First-principles data

| Crystal | Case | Theory | Remark | Result |
|---|---|---|---|---|
| S_O near the a-HfO2/monolayer MoS2 interface | site in the amorphous HfO2 film, 5.5 Å off interface 2, CN = 3 (Hf) | HISS | one site in one model; a metastable level in HSE06; not converged with the cell's size; its depth differs with its charge; the same calculation in HSE06 missed its lab check | trap level Et(+4/+3) measured from EV of the MoS2 monolayer 2.09 eV; trap level Et(+3/+2) measured from EV of the MoS2 monolayer 0.85 eV |
| O dangling bond with a single Si back neighbor near the interface of an amorphous SiO2 film on monolayer MoS2 | d_int = 0.8 Å (in a-SiO2, from interface #2) | r²SCAN+rVV10 | one site in one model; includes a wider rearrangement of the stack; the same calculation in HSE06 missed its lab check | trap level Et(+1/-1) measured from EV of the MoS2 monolayer 0.51 eV |
| O vacancy near the a-Al2O3/monolayer-MoS2 interface | site in the amorphous Al2O3 film, 1.5 Å off interface 1, CN = 3 (Al) | TASK | one site in one model; one charge is only metastable; includes a wider rearrangement of the stack; not converged with the cell's size; a charge may be bound only by the small cell; a lower structure may be missing; the same calculation in HSE06 missed its lab check | trap level Et(+2/+1) measured from EV of the MoS2 monolayer 4.24 eV |